According to LAK on r2SCAN geometries, an O atom (bonded to 2 In, 1 Ga and 1 Zn; 3.54 Å from the defect) at interstitial H (charge -1; as H on metal; nearest metals Ga at 1.7 Å, Zn at 1.7 Å, Zn at 2.8 Å, Ga at 3.1 Å and Zn at 3.2 Å) in InGaZnO$_{4}$ in the amorphous state (remark: such values missed their lab check; a learned potential made the glass; usually not the lowest form at this charge) has a ¹⁷O quadrupole coupling constant (C_Q) of 2.85 MHz.

At the HSE06 on r2SCAN geometries level, an O atom (bonded to 4 Zn; 3.20 Å from the defect) at an O vacancy (charge 0; the missing O was bonded to 1 Ga and 2 Zn; nearest metals Ga at 1.5 Å, Zn at 1.7 Å, Zn at 1.7 Å, Zn at 3.4 Å and Zn at 3.4 Å) in In-Ga-Zn oxide (amorphous, 1:1:4 metal atomic ratio) (remark: such values missed their lab check; a learned potential made the glass) shows a ¹⁷O quadrupole coupling constant (C_Q) of 4.13 MHz.

At the r²SCAN level, an O atom (bonded to 4 In; 3.24 Å from the defect) at an O vacancy holding one H (charge -1; as H on metal; the missing O was bonded to 3 In; nearest metals In at 2.1 Å, In at 2.2 Å, In at 2.3 Å, In at 2.6 Å and In at 3.6 Å) in In-Ga-Zn oxide (amorphous, 10:1:1 metal atomic ratio) (remark: such values missed their lab check; a learned potential made the glass; it may ionize in a larger cell; metals trap two of the electrons, and in HSE06 such forms are almost never as stable as charge +1) shows a ¹⁷O quadrupole coupling constant (C_Q) of -2.73 MHz and an EFG asymmetry parameter η of 0.11.

At the r²SCAN level, an O atom (bonded to 1 In and 2 Ga; 2.85 Å from the defect) at interstitial H (charge -1; as a hydroxyl; nearest metals Ga at 2.3 Å, In at 2.5 Å, Ga at 2.6 Å, In at 2.8 Å and Ga at 2.9 Å) in In-Ga-Zn oxide (amorphous, 1:2:1 metal atomic ratio) (remark: such values missed their lab check; a learned potential made the glass; it may ionize in a larger cell; metals trap two of the electrons, and in HSE06 such forms are almost never as stable as charge +1; includes a lasting rearrangement of the glass) shows a ¹⁷O quadrupole coupling constant (C_Q) of 5.33 MHz and an EFG asymmetry parameter η of 0.41.

According to HSE06 on r2SCAN geometries, an O atom (bonded to 3 In; to 2 In and 1 Zn without the defect; 2.65 Å from the defect) at interstitial H (charge -1; as H on metal; nearest metals Zn at 1.6 Å, Zn at 1.7 Å, In at 2.6 Å, In at 2.7 Å and In at 3.5 Å) in In-Ga-Zn oxide (amorphous, 3:1:1 metal atomic ratio) (remark: such values missed their lab check; a learned potential made the glass; usually not the lowest form at this charge; includes a lasting rearrangement of the glass) has a ¹⁷O quadrupole coupling constant (C_Q) of 5.46 MHz.

According to r²SCAN, an O atom (bonded to 2 Ga and 1 Zn; 3.30 Å from the defect) at an O vacancy (charge +2; the missing O was bonded to 1 Ga and 2 Zn; nearest metals Zn at 2.4 Å, Zn at 2.5 Å, Ga at 2.7 Å, In at 2.9 Å and Ga at 3.4 Å) in In-Ga-Zn oxide (amorphous, 5:1:3 metal atomic ratio) (remark: such values missed their lab check; a learned potential made the glass) has a ¹⁷O quadrupole coupling constant (C_Q) of 5.32 MHz and an EFG asymmetry parameter η of 0.80.

According to r²SCAN, an O atom (bonded to 2 In and 1 Ga; 3.91 Å from the defect) at interstitial H (charge -1; as a hydroxyl; nearest metals In at 2.6 Å, In at 2.6 Å, Ga at 2.6 Å, In at 3.0 Å and In at 3.1 Å) in In-Ga-Zn oxide (amorphous, 2:1:1 metal atomic ratio) (remark: such values missed their lab check; a learned potential made the glass; it may ionize in a larger cell; metals trap two of the electrons, and in HSE06 such forms are almost never as stable as charge +1; includes a lasting rearrangement of the glass) has a ¹⁷O quadrupole coupling constant (C_Q) of 4.78 MHz and an EFG asymmetry parameter η of 0.20.

At the r²SCAN level, an O atom (bonded to 1 In, 1 Ga and 1 Zn; 2.83 Å from the defect) at an O vacancy holding one H (charge +1; as H on metal; the missing O was bonded to 1 In, 1 Ga and 2 Zn; nearest metals Zn at 1.9 Å, In at 2.0 Å, Ga at 2.9 Å, Zn at 3.5 Å and Zn at 3.6 Å) in In-Ga-Zn oxide (amorphous, 5:1:6 metal atomic ratio) (remark: such values missed their lab check; a learned potential made the glass; includes a lasting rearrangement of the glass) shows a ¹⁷O quadrupole coupling constant (C_Q) of 3.34 MHz and an EFG asymmetry parameter η of 0.47.

According to LAK on r2SCAN geometries, an O atom (bonded to 2 In and 1 Ga; 3.97 Å from the defect) at an O vacancy (charge 0; the missing O was bonded to 3 In; nearest metals In at 1.7 Å, In at 2.0 Å, In at 2.1 Å, In at 3.7 Å and In at 3.7 Å) in amorphous In-Ga oxide (In:Ga = 3:1) (remark: such values missed their lab check; a learned potential made the glass; the structure isn't a minimum in HSE06; it may ionize in a larger cell) has a ¹⁷O quadrupole coupling constant (C_Q) of 5.53 MHz.

At the r²SCAN level, an O atom (bonded to 2 In and 2 Zn; 3.27 Å from the defect) at interstitial H (charge -1; as a hydroxyl; nearest metals Zn at 2.2 Å, In at 2.5 Å, In at 2.7 Å, Ga at 3.3 Å and Ga at 3.3 Å) in In-Ga-Zn oxide (amorphous, 3:1:2 metal atomic ratio) (remark: such values missed their lab check; a learned potential made the glass; the structure isn't a minimum in HSE06; it may ionize in a larger cell; metals trap two of the electrons, and in HSE06 such forms are almost never as stable as charge +1; includes a lasting rearrangement of the glass) shows a ¹⁷O quadrupole coupling constant (C_Q) of -3.24 MHz and an EFG asymmetry parameter η of 0.68.

According to r²SCAN, an O atom (neighbours Ga at 1.95 Å (which has 4 O), In at 2.22 Å (5 O), In at 2.25 Å (6 O), In at 2.47 Å (5 O); 3.87 Å from the defect) at interstitial H (charge -1; as H on metal; nearest metals Ga at 1.5 Å, Ga at 1.9 Å, Ga at 3.1 Å, Ga at 3.6 Å and In at 3.8 Å) in amorphous In-Ga-Zn oxide (In:Ga:Zn = 2:3:1) (remark: such values missed their lab check; a learned potential made the glass; usually not the lowest form at this charge; includes a lasting rearrangement of the glass) has a ¹⁷O quadrupole coupling constant (C_Q) of 2.54 MHz and an EFG asymmetry parameter η of 0.46.

At the HSE06 on r2SCAN geometries level, an O atom (bonded to 3 Ga; 3.61 Å from the defect) at interstitial H (charge -1; as a hydroxyl; nearest metals Ga at 2.5 Å, Ga at 2.6 Å, Ga at 2.6 Å, Ga at 2.7 Å and Ga at 3.0 Å) in Ga$_{2}$O$_{3}$ in the amorphous state (remark: such values missed their lab check; a learned potential made the glass; metals trap two of the electrons, and in HSE06 such forms are almost never as stable as charge +1) shows a ¹⁷O quadrupole coupling constant (C_Q) of 4.62 MHz.

At the HSE06 on r2SCAN geometries level, an O atom (bonded to 1 In, 1 Ga and 1 Zn; to 1 In, 2 Ga and 1 Zn without the defect; 2.93 Å from the defect) at an O vacancy (charge +2; the missing O was bonded to 3 In and 1 Ga; nearest metals In at 2.0 Å, In at 2.4 Å, In at 2.7 Å, Ga at 2.9 Å and In at 3.2 Å) in In-Ga-Zn oxide (amorphous, 4:2:3 metal atomic ratio) (remark: such values missed their lab check; a learned potential made the glass) shows a ¹⁷O quadrupole coupling constant (C_Q) of 6.87 MHz.

According to HSE06 on r2SCAN geometries, an O atom (bonded to 1 Ga and 3 Zn; 3.37 Å from the defect) at an O vacancy (charge 0; the missing O was bonded to 2 In and 2 Zn; nearest metals Zn at 1.6 Å, Zn at 1.7 Å, In at 1.9 Å, In at 2.6 Å and Ga at 3.4 Å) in amorphous In-Ga-Zn oxide (In:Ga:Zn = 2:1:2) (remark: such values missed their lab check; a learned potential made the glass) has a ¹⁷O quadrupole coupling constant (C_Q) of -2.01 MHz.

At the HSE06 on r2SCAN geometries level, an O atom (bonded to 3 In and 1 Zn; 2.82 Å from the defect) at interstitial H (charge -1; as a hydroxyl; nearest metals Zn at 2.2 Å, Zn at 2.4 Å, Zn at 2.4 Å, In at 2.6 Å and Zn at 2.7 Å) in amorphous In-Zn-O with In:Zn = 1:3 (remark: such values missed their lab check; a learned potential made the glass; it may ionize in a larger cell; metals trap two of the electrons, and in HSE06 such forms are almost never as stable as charge +1; includes a lasting rearrangement of the glass; the sign means little, as η is near 1) shows a ¹⁷O quadrupole coupling constant (C_Q) of 2.20 MHz.

According to r²SCAN, an O atom (bonded to 2 In and 1 Ga; 1.82 Å from the defect) at interstitial H (charge +1; as a hydroxyl; nearest metals In at 2.4 Å, In at 2.6 Å, Ga at 2.7 Å, In at 3.1 Å and In at 3.3 Å) in In-Ga-Zn oxide (amorphous, 2:2:1 metal atomic ratio) (remark: such values missed their lab check; a learned potential made the glass; includes a lasting rearrangement of the glass) has a ¹⁷O quadrupole coupling constant (C_Q) of 4.85 MHz and an EFG asymmetry parameter η of 0.69.

According to LAK on r2SCAN geometries, an O atom (bonded to 2 In and 1 Ga at 1.85 to 2.20 Å) in amorphous In-Ga-Zn oxide (In:Ga:Zn = 1:1:2) (defect-free, quenched sample 1) (remark: such values missed their lab check; a learned potential made the glass) has a ¹⁷O quadrupole coupling constant (C_Q) of 3.74 MHz.

According to HSE06 on r2SCAN geometries, an O atom (bonded to 3 Ga; 2.73 Å from the defect) at interstitial H (charge -1; as H on metal; nearest metals Ga at 1.6 Å, Ga at 2.1 Å, Ga at 3.0 Å, Ga at 3.1 Å and Zn at 3.3 Å) in amorphous Ga-Zn oxide (Ga:Zn = 5:1) (remark: such values missed their lab check; a learned potential made the glass; usually not the lowest form at this charge; includes a lasting rearrangement of the glass) has a ¹⁷O quadrupole coupling constant (C_Q) of 6.53 MHz.

According to r²SCAN, an O atom (bonded to 3 Ga; 2.46 Å from the defect) at interstitial H (charge +1; as a hydroxyl; nearest metals Ga at 2.4 Å, Zn at 2.5 Å, Ga at 2.9 Å, In at 3.0 Å and In at 3.0 Å) in In-Ga-Zn oxide (amorphous, 1:3:2 metal atomic ratio) (remark: such values missed their lab check; a learned potential made the glass) has a ¹⁷O quadrupole coupling constant (C_Q) of 4.65 MHz and an EFG asymmetry parameter η of 0.52.

According to r²SCAN, an O atom (bonded to 4 In; 3.59 Å from the defect) at an O vacancy (charge +2; the missing O was bonded to 3 In; nearest metals In at 1.9 Å, In at 2.1 Å, In at 2.6 Å, Zn at 2.9 Å and Zn at 3.3 Å) in amorphous In-Zn-O with In:Zn = 1:1 (remark: such values missed their lab check; a learned potential made the glass) has a ¹⁷O quadrupole coupling constant (C_Q) of -2.49 MHz and an EFG asymmetry parameter η of 0.60.

At the LAK on r2SCAN geometries level, an O atom (bonded to 2 In and 1 Ga; 3.27 Å from the defect) at an O vacancy (charge 0; the missing O was bonded to 1 In and 2 Ga; nearest metals Ga at 1.6 Å, Ga at 1.8 Å, In at 2.2 Å, Ga at 3.2 Å and Ga at 3.5 Å) in amorphous In-Ga-O with In:Ga = 1:2 (remark: such values missed their lab check; a learned potential made the glass) shows a ¹⁷O quadrupole coupling constant (C_Q) of 3.85 MHz.